gas-phase dissociation SnH2(iPr) → SnH(iPr) + H by PBE0-D3(BJ)//ωB97X-D3(BJ) (remark: not checked against measurements) -> bond dissociation energy at 0 K 2.03 eV
surface reaction CH3CH2OH_ads → CH3CHOH_ads + H_ads on single-crystal Ni(111) by r2SCAN+rVV10//rev-vdW-DF2 (remark: not checked against measurements) -> reaction energy (each species adsorbed separately) 0.12 eV
Si–Si bond rupture in aqueous medium with HCl as the etching species (silicon represented by the cluster Si(SiH3)(OH)2–SiH3), explicit solvation by 3 extra waters, 1 molar etchant in preassociated form, direct channel, not via an adduct by ωB97M-V/SMD//B3LYP-D4 (remark: this method missed its lab check) -> electronic energy of the reactant complex relative to the separated reactants -47.2 kJ/mol, electronic energy of the transition state relative to the separated reactants (Si-Cl forms, Si-Si breaks and 3 H transfers) 59.5 kJ/mol, electronic energy of the product complex relative to the separated reactants -118.5 kJ/mol
the reaction Ti(N(CH3)2)4(g) + Al(C2H5)3(g) → TiAl(s) + 2 HN(CH3)2(g) + 2 CH3NCH2(g) + 3 C2H4(g) + 3/2 H2(g) by rev-vdW-DF2 (remark: this method missed its lab check, putting depositions too far uphill) -> electronic reaction energy 6.02 eV, reaction free energy with each gas at 1 bar (200 °C) 1.21 eV, reaction free energy with each gas at 1 bar (300 °C) 0.33 eV, reaction free energy with each gas at 1 bar (400 °C) -0.54 eV
wurtzite AlN with 12.5% B on the cation sublattice, no applied stress, one SQS realization with cell contents Al42B6N48 by HSE06 on r2SCAN+rVV10 geometries (remark: this method missed its lab check) -> calculated band gap (counting any defect levels) 5.75 eV
Si–Si bond rupture in aqueous medium with HCl as the etching species (silicon represented by the cluster Si(SiH3)F2–SiH3), microsolvated by 3 additional H2O, c(preassociated etchant) = 1 mol/L, associative path by ωB97M-V/SMD//B3LYP-D4 (remark: this method missed its lab check) -> gas-phase electronic part of the Gibbs energy barrier at 25 °C 96.4 kJ/mol, continuum solvation part of the Gibbs energy barrier at 25 °C -21.4 kJ/mol, zero-point part of the Gibbs energy barrier at 25 °C -9.7 kJ/mol, thermal enthalpy part of the Gibbs energy barrier at 25 °C 4.5 kJ/mol, entropic (-TΔS) part of the Gibbs energy barrier at 25 °C 42.9 kJ/mol
diamond cubic Si (space group Fd-3m), Ge on Si's site next to interstitial Co, charge +1, spin 1, about C2v symmetry, nucleus: Si with 3 Si at 2.35 Å and 1 Ge at 2.39 Å, 4.58 Å from the atom with the most spin, mean of 2 alike by DD-PBE0 on HSE06 geometries -> net spin on the atom (in its Voronoi cell) 0.010 electrons
an adlayer of Cp on Si-terminated TiSi(210) (axes b < c < a), 0.97 nm² cell by RPBE//rev-vdW-DF2 (remark: not checked against measurements) -> mean formation energy per adsorbate (1.0 per nm², against CH4(g) and H2(g)) 6.11 eV
originally adsorbate-free amorphous Al2O3 following an uptake of 7.2 HCl per nm², cell area 1.11 nm² by r2SCAN+rVV10 (remark: a rebuilt layer, which a real surface needn't reach; one patch of a glass that a learned potential made) -> mean Bader charge before the modification (lifted surface Al bonded to 3 Cl of the added atoms) 2.57 e, mean Bader charge after the modification (lifted surface Al bonded to 3 Cl of the added atoms) 2.50 e, mean length of the intact back bonds to O before the modification (lifted surface Al bonded to 3 Cl of the added atoms) 1.681 Å, mean length of the intact back bonds to O after the modification (lifted surface Al bonded to 3 Cl of the added atoms) 1.808 Å
interstitial O2 in a-InGaZnO4 (cooling rate 270 K/ps), next to a void, where at charge 0 it settles as molecular O2 in the triplet state, both O atoms lacking bonds to metal cations by DD-PBE0 (remark: a learned potential made the glass; not checked against measurements, and a related check on crystals missed; one site in one model; includes a lasting rearrangement of the glass) -> transition level below conduction band (0/-2) 0.91 eV, transition level below conduction band (0/-1) 1.02 eV, transition level below conduction band (-1/-2) 0.79 eV
single Mo adatom on a pseudomorphic Mo monolayer on Ru(0001) by r2SCAN+rVV10 (remark: the added element's arrangement is assumed) -> distance to the nearest Mo atom (at the easiest hop's saddle) 2.38 Å, height above the clean surface's outermost atom (at the easiest hop's saddle) 1.80 Å, Bader charge (at the easiest hop's saddle) -0.04 e, magnitude of its Hirshfeld spin moment (at the easiest hop's saddle) 0.00 μB
the reaction SiOCH(CH2N(CH3)2)(CH3)* → dmap* + Si* on Ni-terminated δ-Ni2Si(100) (axes b < a < c), dmap: 1-dimethylamino-2-propoxide by RPBE//rev-vdW-DF2 (remark: the saddle has no imaginary mode on a rigid slab) -> activation barrier from the adsorbed reactant 1.33 eV
unsupported 6-cation-layer (001) slab cleaved from ferroelectric o-HfO2 (Pca21), polar axis c, 1×2 cell, with 2 × (OH⁻ added on the positive face and H⁺ added on the negative face), doped with 1 Al for Hf and 1 F for O per 52 Å² cell, dopants in the outermost cation layer at the polarization's negative face by r2SCAN on r2SCAN+rVV10 geometries (remark: the same calculation in r2SCAN+rVV10 missed its lab check) -> segregation energy from the film's middle (negative if favorable) -1.577 eV per Al
Al1 Ni1 (space group Pm-3m), freestanding (100) thin film (t = 0.72 nm), conduction along [011] at 300 K, ordered array of 6.1 chlorine adatoms per nm² on the upper face of 5 atomic layers ending in aluminum on both sides by DFT-r2SCAN (remark: not checked against measurements; for the clean film: a slightly lower magnetic state may exist) -> ratio to the clean film's ballistic conductance (along the same crystal direction) 0.659
methylated amorphous SiO2 (a model of SiOCH), with 2.8 Si-CH3 and 1.4 OH per nm², reaction O-H* + Hf(NMe2)4 → O-Hf(NMe2)3* + HNMe2 (Hf(NMe2)4 = tetrakis(dimethylamido)hafnium) at a full inhibitor layer of bis(dimethylamino)dimethylsilane (bound by SiMe2(NMe2)2 + H* → SiC4H12N* + C2H7N; 0.7 per nm²), 1.45 nm² cell, gas at 10 Pa by transition-state theory on rev-vdW-DF2//r2SCAN+rVV10 (remark: not checked against measurements; one patch of a glass that a learned potential made; the slab may have a lower form; with estimated vibrations) -> Arrhenius activation energy of desorption of the gaseous product (250 °C) 0.54 eV, log10 of the rate constant of desorption of the gaseous product in s⁻¹ (250 °C) 12.5
wurtzite ZnO with 58.3% Mg on the cation sublattice, single-domain, fully relaxed Mg28Zn20O48 supercell, one special quasi-random structure by DFT-PBEsol (remark: the same calculation in r2SCAN+rVV10 missed its lab check) -> piezoelectric constant d33 19.3 pm/V, piezoelectric constant d31 -8.4 pm/V, piezoelectric constant d15 -9.7 pm/V, piezoelectric constant d33,f of a clamped film (along c) 9.31 pm/V